formula & symmetry & case & theory & remark & result \\
\hline
one indium atom on an unsupported 1T-phase HfS2 monolayer with one sulfur vacancy on the upper side & - & - & r²SCAN+rVV10 & this method missed its lab check & adsorption energy at the most stable site, relative to the isolated atom (positive = bound) 2.44 eV; ΔETS for atom permeation, referenced to the gas-phase atom 1.44 eV; energy of the In atom at its global minimum site, bulk In as reference 0.21 eV; transition-state energy for passing through the sheet, relative to bulk In 4.09 eV; ΔE_min (ref. adatom on pristine sheet) -0.20 eV; ETS for penetration vs. adatom on the pristine sheet 3.68 eV \\
anatase TiO2:Y (2 Y replacing Ti, 1 O vacancy, 16-formula-unit cell) & - & lowest arrangement found, stress-free, space group P1, the ideal anatase cell's axes a ≤ b & r²SCAN+rVV10 & this method missed its lab check; the anatase cell is probably only metastable; functionals disagree on whether it's polar; the cell is polar, so this may be a frozen ferroelectric's response & frequency of the soft mode polarized along a 247 cm⁻¹; soft-mode frequency ωs in the b direction 258 cm⁻¹; soft-mode frequency along the c axis 307 cm⁻¹; a-axis soft-mode contribution normalized to the a-axis ionic dielectric constant 0.14; fractional soft-mode contribution to ε_ion along b 0.23; relative weight of the soft mode in the phonon part of the permittivity (E ∥ c) 0.13 \\
SiI3CH2CHCH2 adsorbed on the Co/Si termination of CoSi(100) & - & - & rev-vdW-DF2 & this method missed its lab check & adsorption energy E_ads (negative = bound) -2.40 eV; ΔEf [CH4(g)/SiH4(g)/HI(g)/H2(g) reference] -1.60 eV \\
a-InGaZnO (In:Ga:Zn = 1:1:2) & - & O atom (bonded to 2 In and 2 Zn; 3.85 Å from the defect) at interstitial H (charge -1; as a hydroxyl; nearest metals Ga at 2.3 Å, Zn at 2.4 Å, Zn at 2.5 Å, Ga at 2.6 Å and In at 2.8 Å) & r2SCAN & not checked against measurements; a learned potential made the glass; metals trap two of the electrons, and in HSE06 such forms are almost never as stable as charge +1; includes a lasting rearrangement of the glass; without the cell's charged background, about 0.2 eV higher per unit of positive charge; with the core hole its sign may differ & O 1s XPS binding energy shift (initial-state approximation) referenced to the mean of all O sites in the defect-free film -0.14 eV; initial-state O 1s core-level binding energy shift relative to the same atom in the defect-free structure -0.11 eV \\
gaseous CuH⁻ & - & doublet, anion of: copper monohydride & ωB97X-D3(BJ) & - & ZPE 0.092 eV; harmonic wave number ν̃_harm 1488 cm⁻¹ \\
gas-phase dissociative ionization e⁻ + P(OEt)2 → P(OEt) + OEt⁺ (rearranged) + 2 e⁻ & - & - & PBE0-D3(BJ)//ωB97X-D3(BJ) & not checked against measurements & thermodynamic threshold (T = 0 K) 9.81 eV \\
amorphous In-Zn oxide (In:Zn = 1:5) & - & O atom (bonded to 1 In and 3 Zn; 3.55 Å from the defect) at an O vacancy holding two H (charge +2; as one H on metal and a hydroxyl; the missing O was bonded to 1 In and 3 Zn; nearest metals Zn at 1.9 Å, Zn at 2.2 Å, In at 2.3 Å, Zn at 2.8 Å and Zn at 3.1 Å) & r2SCAN & such values missed their lab check; a learned potential made the glass; the sign means little, as η is near 1 & electric quadrupole coupling constant C_Q of the O-17 nucleus 2.74 MHz; asymmetry parameter of the nuclear quadrupole interaction 0.97 \\
wurtzite GaN with Y on 33.3% of the cation sites & - & (0001) film at -3% biaxial strain, one quasi-random Ga32Y16N48 cell, uniform polarization reversal through the layered hexagonal structure & r2SCAN & not checked against measurements & barrier height for polarization switching 415.3 meV per formula unit; ΔE(reversed − initial), same dopant site occupancy 3.4 meV per formula unit \\
polar orthorhombic (Pca21) Hf0.5Zr0.5O2 with Y on 6.25% of the cation sites and F on 3.12% of the anion sites & - & stress-free, one quasi-random Hf15Zr15Y2O62F2 cell, lowest unconstrained path found for polarization reversal in 32 formula units & r²SCAN+rVV10 & - & volume per cation site at the transition state 33.61 Å3; calculated band gap (at the transition state) 4.6 eV \\
Al atom added to borophosphosilicate glass (3 B : 2 P : 14 Si) & - & charge +1, mean over cells' lowest sites & r2SCAN & this method missed its lab check; the glass is a bond-switching model & shortest Al–X distance (X = any atom) 1.70 Å \\
first transition state in the aqueous cleavage of the Si-N bond of Si(NH2)3-NH2 (a cluster model of silicon nitride) by HF with HCl & - & 3 further explicit waters, etchant at 1 mol/L, its parts already together, associative path; at this point: Si-F forms & B3LYP-D4/C-PCM & - & Si-N bond distance (bond to the leaving group) 1.697 Å; magnitude of the imaginary frequency ν‡ 148 cm⁻¹; interatomic distance r(Si-F) for the developing bond 2.458 Å; ∠(forming bond, bond to LG) 172 degrees \\
CoSi2(111) (bare, Si-Co-Si termination) & - & C atom (bonded to 3 C and N) of intact adsorbed tBuNH2, coverage 0.91 per nm² & RPBE ΔSCF on r²SCAN+rVV10 geometries & its lab check passed, but had no case like this & C 1s binding energy (referenced to the Fermi level, calibrated to one measured line) 286.62 eV \\
m-phase ZrO2 (P21/c) containing gadolinium at 12.5% and niobium at 12.5% of all cations & - & stress-free, one quasi-random Zr24Gd4Nb4O64 cell & HSE06 on r²SCAN+rVV10 geometries & not checked against measurements; 4f levels left out & highest occupied level relative to that of the polar Pca2_1 phase, aligned at the anions -0.04 eV; conduction band edge relative to that of the polar Pca21 phase, with levels aligned at the anions -0.23 eV \\
freestanding ZrO2 membrane with (001) faces and 6 cation layers, derived from the polar oIII polymorph (Pca2_1) & - & polar axis c, with 1 × (O replaced by N on the positive face and H⁺ added on the negative face) per 27 Å² cell & LDA on r²SCAN+rVV10 geometries & not checked against measurements & surface energy γ (mean of both faces, relative to the crystal and free NH3 and H2O at 0 K) 2.3 J m⁻²; E_rel w.r.t. bulk monoclinic P21/c, NH3(g) and H2O(g) at 0 K 690.9 meV per cation; bulk energy of the parent phase with respect to monoclinic P21/c bulk 40.1 meV per cation \\
wz-GaN:Mg,Si with 8.33% Mg and 8.33% Si as percentages of all cation sites & - & stress-free, one quasi-random Ga40Mg4Si4N48 cell & LDA & not checked against measurements & stiffened longitudinal acoustic velocity along c 8.23 km s⁻¹ \\
bare Ru(0001) versus methylated amorphous SiO2 (SiOCH model) with 2.8 Si-CH3 per nm² and 1.4 OH per nm² & - & initial uptake of bis(ethylcyclopentadienyl)ruthenium after the inhibitor acetic acid (100 Pa; a layer with a one-molecule gap in each cell wherever it stays, which leaves SiOCH with none), precursor at 10 Pa & transition-state theory on r²SCAN+rVV10 (no better than guessing on published processes) & this method missed its lab check on sticking probabilities; first steps on ideal surfaces, not a film's selectivity; one patch of a glass that a learned potential made; the limits are for a further step that takes 1 s or no time; the slab may have a lower form; this approach missed its lab check on selectivity; uptake on Ru(0001) is rough; uptake on SiOCH may be too high & lower bound on the orders of magnitude by which uptake is faster on Ru(0001) than on SiOCH at 150 °C 10.7; upper limit of log10(R_Ru(0001)/R_SiOCH) for uptake at 150 °C 14.7 \\
In-Zn-O in the amorphous phase (In:Zn at. ratio 1:3) & - & O atom (neighbours Zn at 1.95 Å (which has 3 O), Zn at 1.98 Å (4 O), In at 2.09 Å (5 O), In at 2.13 Å (6 O); 2.78 Å from the defect) at an O vacancy (charge 0; the missing O was bonded to 2 In and 2 Zn; nearest metals Zn at 1.6 Å, In at 2.0 Å, Zn at 2.2 Å, In at 2.6 Å and Zn at 2.7 Å) & r2SCAN & not checked against measurements; a learned potential made the glass; it may ionize in a larger cell; with the core hole its sign may differ & O 1s XPS binding energy shift (initial-state approximation) referenced to the mean of all O sites in the defect-free film -0.40 eV; initial-state O 1s core-level binding energy shift relative to the same atom in the defect-free structure 0.20 eV \\
Ta2Si (ditantalum silicide) & I4/mcm & Si vacancy (V_Si) & RPBE + transition-state theory with r²SCAN vibrations & the same calculation in r2SCAN missed its lab check on diffusion in compounds; a lower path may exist & lg D of the defect itself, ⊥ c, 300 °C, D in cm² s⁻¹ -56.4 \\
dissociation of adsorbed Ni(PF3) into Ni* and PF3* on Ni/Si-terminated NiSi(111) & - & - & harmonic transition-state theory on r²SCAN+rVV10//rev-vdW-DF2 & the same calculation in rev-vdW-DF2 missed its lab check on barriers & log₁₀ of the forward rate constant kf (s⁻¹) at 200 °C 1.7; log₁₀ of the forward rate constant kf (s⁻¹) at 300 °C 3.6; log₁₀ of the forward rate constant kf (s⁻¹) at 400 °C 4.9; 300 °C reverse rate constant per site at unit coverages, log10(k/s⁻¹) 11.3 \\
gas-phase CF3⁺ production via e⁻ + CF3CH2CH3 → CF3⁺ + C2H5 + 2e⁻ & - & parent molecule: 1,1,1-trifluoropropane & B2GP-PLYP-D3(BJ)//ωB97X-D3(BJ) & this method's mean absolute error is over its lab check's limit & thermodynamic threshold (T = 0 K) 13.28 eV \\
Cl adatom on the Mo(110) surface with an initial Cl areal density of 7.1 nm⁻² & - & 1.12 nm² cell & RPBE//rev-vdW-DF2 & the same calculation in rev-vdW-DF2 missed its lab check on clean surfaces; the layer rearranges into a higher form than its reference, and a lower one may exist & adsorption energy E_ads (negative = bound) -2.69 eV; weakening of adsorption relative to the clean surface (positive if weaker) 1.14 eV \\
Mg-substituted polar orthorhombic ZrO2 with Mg on 3.12% of cation sites and 1.56% of the O sites vacant to compensate it & - & (001) film at -1% biaxial strain, one quasi-random Zr31MgO63 cell & LDA & not checked against measurements & calculated band gap (counting any defect levels) 3.6 eV \\
α-cristobalite SiO2(101) surface with 4.9 Cl atoms per nm² & - & reaction Cl* + SiMe3(NMe2) → NMe2* + SiMe3Cl (SiMe3(NMe2) = (dimethylamino)trimethylsilane), 1.63 nm² cell & ωB97M-V//r²SCAN+rVV10 & not checked against measurements & ΔEr for forming the adsorbed products from the non-interacting reactants -0.68 eV; reaction energy including product desorption, relative to the separated reactants -0.40 eV; reaction energy from the separated reactants to the separated products, with the surface annealed -0.52 eV; gaseous product desorption energy 0.28 eV \\
H:Si0.5Ge0.5(100)-(2×1) with both atoms of every dimer singly H-terminated & - & O atom (in O2; bonded to O, and to Si of the surface) of reacted O3 (split into O (on Si) and O2 (on Ge and Si)), coverage 0.82 per nm² & r²SCAN on r²SCAN+rVV10 geometries & one random arrangement of the alloy; other products may be lower & atoms-in-molecules (AIM) charge on O in the ground state -0.88 e \\
a-InGaZnO (In:Ga:Zn = 2:1:1) & - & O atom (neighbours In at 2.07 Å (which has 5 O), In at 2.11 Å (5 O), In at 2.18 Å (6 O)), defect-free, quenched sample 1, 1 eV broadening, energy scale calibrated to ZnO's measured peak & LAK with a full core hole on r²SCAN geometries & not checked against measurements; a learned potential made the glass & X-ray absorption cross-section σ at O K-edge peak 1 of 3 0.86 Mb; absolute height of the 2nd of 3 peaks in the oxygen K-edge absorption spectrum 0.69 Mb; photoabsorption cross-section σ at the 3rd of 3 O K-edge peaks 0.70 Mb \\
the gas-phase dissociative ionization e⁻ + As(vinyl) → As + C2H3⁺ + 2 e⁻ & - & - & ωB97M-V//ωB97X-D3(BJ) & not checked against measurements & thermodynamic threshold (T = 0 K) 11.33 eV \\
HfN (hafnium mononitride) & Fm-3m & Ti diffusion by exchange with a vacancy, on Hf's site, paired with a vacancy of Hf & r2SCAN & not checked against measurements & binding energy of the solute–vacancy pair (positive values mean binding) 0.03 eV \\
surface reaction CH2CHO* + O* ⟶ CH2CO* + OH* on the Ru(0001) slab & - & - & RPBE//rev-vdW-DF2 & - & barrier height from the separately adsorbed reactants 1.34 eV \\
He + Nb system (two neutral atoms in free space) & - & lowest electronic state found, classical scattering by the repulsive part of the potential, He striking Nb at rest, by laboratory energy & scalar-relativistic r²SCAN & not checked against measurements & stopping cross section due to elastic nuclear collisions at 104 eV 13.5 eV Å²; stopping cross section due to elastic nuclear collisions at 313 eV 20.2 eV Å²; stopping cross section due to elastic nuclear collisions at 1043 eV 26.4 eV Å²; stopping cross section due to elastic nuclear collisions at 3129 eV 27.3 eV Å² \\
freestanding Hf0.5Zr0.5O2 membrane with (101) faces and 8 cation layers, derived from the polar oIII polymorph (Pca2_1) & - & polar axis c, Hf and Zr in alternate planes, with 1 H2O taken up on each face and 1 × (H⁺ taken off on the positive face and H⁺ added on the negative face) per 37 Å² cell & r²SCAN+rVV10 & not checked against measurements & vertical distance from cation layer 7 to cation layer 8, counted from the surface with positive bound charge 1.734 Å \\
(0001)-oriented 4H-SiC whose topmost Si atoms each carry one OH & - & MoOCl4 adsorbed, 0.98 nm² cell & rev-vdW-DF2//r²SCAN+rVV10 & not checked against measurements; an electron probably moves on adsorption; on the hexagonally stacked one of this polytype's two terraces & ΔE_ads for the molecularly adsorbed state (negative = stable) -0.48 eV \\
rock-salt zirconium mononitride & - & (110) top surface, current in that plane and perpendicular to [1-10], single crystal with fully diffuse surfaces & r²SCAN + a Boltzmann size-effect model & not checked against measurements; its bulk resistivity comes from a calculation that missed its lab check; the phonons aren't converged & electrical resistivity as a 5 nm thin film at 295 K 19.7 micro-ohm cm; electrical resistivity as a 10 nm thin film at 295 K 16.8 micro-ohm cm; electrical resistivity as a 20 nm thin film at 295 K 15.4 micro-ohm cm \\